DFT results

trigonal ZnHf(BO3)2 in P312 (no spin) was studied in r²SCAN+rVV10, where its crystallographic density Dx equals 6.06 g/cm^3 and its E_coh equals 6.56 eV per atom.
Within r2SCAN, cubic IrAsSe in P2_13 is found to have a crystallographic density Dx of 10.79 g/cm^3, a formation energy with respect to competing phases of 8 meV per atom and an E_coh of 4.78 eV per atom. When IrAsSe (pyrite-type derivative) is measured, the density is 10.97 g/cm³ (298 K, X-ray density).
Within r²SCAN+rVV10, rhombohedral CaIn5N2 in R-3m is found to have a crystallographic density Dx of 6.70 g/cm^3, a formation energy with respect to competing phases of 27 meV per atom, an E_coh of 3.50 eV per atom and a DOS at EF of 0.16 per eV per atom.
Within r2SCAN, orthorhombic KAlSi in Cmcm is found to have a crystallographic density Dx of 1.78 g/cm^3, a formation energy with respect to competing phases of 28 meV per atom, an E_coh of 3.16 eV per atom and a DOS at EF of 0.15 per eV per atom.